Compound & Case & Theory & Remark & Result \\
\hline
Si(111), with one CH3 on each top Si atom & recoil ejection of Si from the surface, kick along the outward normal to the Si atom, which has 4 Si-Si bonds to the surface and lies 3.09 Å below the highest atom, 1.15 nm² cell at 0 K, one trajectory after a recoil of 16.5 eV & r²SCAN molecular dynamics & - & PE gain (t = 5.14 fs) 1.39 eV; PE gain (t = 10.62 fs) 3.55 eV; PE gain (t = 15.57 fs) 5.35 eV; PE gain (t = 22.27 fs) 7.77 eV; PE gain (t = 30.32 fs) 8.77 eV; PE gain (t = 37.8 fs) 9.49 eV \\
clean (111)-oriented platinum surface & one impact of a neutral 4 eV Xe atom, incident at 45° from the normal, on a line that passes 1.40 Å from Pt at the top and 1.12 Å from Pt at the top, slab at 0 K, depths below the host's highest atom, negative above it & r²SCAN molecular dynamics & one trajectory, not a mean & PE gain (t = 466.8 fs) 0.76 eV; PE gain (t = 508.8 fs) 0.66 eV \\